DFT results

We ran r2SCAN on rescaled RPBE geometries on the C–vacancy complex in nickel in Fm-3m (ferromagnetic, vacancies in equilibrium, under 1 bar each of CH4 and H2, if no compound forms) (remark: not checked against measurements; this functional tends to overestimate metals' moments) and found that its log10 of the solubility in C atoms per host atom (100 °C) is -39.7, its log10 of the solubility in C atoms per host atom (400 °C) is -19.3 and its log10 of the solubility in C atoms per host atom (800 °C) is -9.6.
When the reaction OH(surface) + 1/2 F2(g) → F(surface) + 1/2 O2(g) + 1/2 H2(g) on rearranged form of hydroxylated hexagonal La2O3(0001), with OH, after replacing 5.0 OH per nm² by F (1.20 nm² cell) is calculated with rev-vdW-DF2//r2SCAN+rVV10 (remark: not checked against measurements), the mean reaction energy (from zero up to this coverage) is -1.11 eV.
When a Sc substitutional on Ga (ScGa) in indium gallium zinc oxide in R3m is calculated with DD-RSH-CAM (remark: this charge state isn't settled), the distance from the Sc atom to its nearest neighbour, O (charge +2) is 1.92 Å, the displacement of the Sc atom from the lattice site (charge +2) is 0.34 Å, the distance from the Sc atom to its nearest neighbour, O (charge +1) is 1.99 Å, the displacement of the Sc atom from the lattice site (charge +1) is 0.00 Å, the distance from the Sc atom to its nearest neighbour, O (charge 0) is 1.99 Å and the displacement of the Sc atom from the lattice site (charge 0) is 0.02 Å.
We ran r2SCAN-D4//ωB97X-D3(BJ) on the electron-impact fragmentation of SeI3 gas into the cation SeI2⁺ and the atomic anion I⁻ (remark: not checked against measurements) and found that its thermochemical threshold energy at 0 K is 5.97 eV.